DFT results

trigonal RbInUBr₆ in P3̄1c was studied in r2SCAN+U, where its spontaneous magnetization equals 0.061 T.
tetragonal BaAgO₂ in P4/mmm was studied in DFT (r2SCAN), where its interband ε_2 at 3 eV equals 1.6 and its interband ε_2 at 5 eV equals 1.9.
trigonal Y₃Bi₂Te in P3̄m1 was studied in r2SCAN+rVV10, where its mean Bader effective charge Q_B of Y equals 1.69 e, its mean Bader effective charge Q_B of Bi equals -1.76 e and its mean Bader effective charge Q_B of Te equals -1.54 e.
Within r2SCAN + SOC, tetragonal Na₂MgH₄ in I4₁/acd is found to have a spin splitting of the valence band of 0.00 meV, a valence-band spin-splitting coefficient α of 0.00 eV Å, a conduction-band spin splitting of 0.00 meV and a spin-splitting coefficient α_CB of 0.00 eV Å.
Mg8In2Sn in C2/m was studied in DFT (r2SCAN), where its formation enthalpy equals -0.09 eV/atom.
monoclinic Pd₇Ag₃ in C2/m was studied in DFT (r2SCAN), where its mean Bader effective charge Q_B of Pd equals -0.06 e and its mean Bader effective charge Q_B of Ag equals 0.15 e.
AcMgAgP2 in P3m1 was studied in DFT (r2SCAN), where its first-neighbor distance r(Mg–P) equals 2.57 Å, its first-neighbor distance r(Ag–P) equals 2.64 Å and its first-neighbor distance r(Ac–P) equals 3.04 Å.
tetragonal BaSc₂Sn₂O in P4/mmm was studied in DFT (r2SCAN), where its abs. cross section per particle volume (small sphere in water, 400–700 nm) equals 16 μm²/μm³ and its abs. cross section per particle volume (small sphere in water, 700–1350 nm) equals 6.5 μm²/μm³.
Within DFT (r2SCAN), monoclinic Na₂Ag₂CdCl₆ in C2/m is found to have a theoretical smallest direct gap of 3.05 eV.
tetragonal CaTiIr₂Ga in I4̄m2 was studied in DFT (r2SCAN), where its density of states at the Fermi level equals 0.50 per eV per atom.
tetragonal Ca₄Mn₃RuSi₄ in P4̄m2 was studied in DFT (r2SCAN), where its resistivity–mean free path product along the worst axis equals 831 ×10⁻¹⁶ Ω m² and its current spin polarization equals -22 %.
Within r2SCAN+rVV10, monoclinic C₅H₄ClN₂O₂Rh in P2₁/c is found to have a N 2p electron count per atom (filled states) of 3.4, a centre of gravity of the occupied N 2p states with respect to the top of the valence band of -7.17 eV, a H 1s electron count per atom (filled states) of 0.6, a centre of gravity of the occupied H 1s states with respect to the top of the valence band of -8.49 eV, a Cl 3p electron count per atom (filled states) of 5.6 and a centre of gravity of the occupied Cl 3p states with respect to the top of the valence band of -3.40 eV.